formula, symmetry, system, theory, reciprocal of the direction-averaged inverse hole effective mass [mₑ], strain-induced change in total energy [meV per atom], direction-averaged in-plane stress σip (positive for tension) [GPa]
Cd1 Li4 N2, C2/m, "+2.4% (0001) biaxial strain, out-of-plane dimension fixed", LDA, 1.166, 5.824, 3.480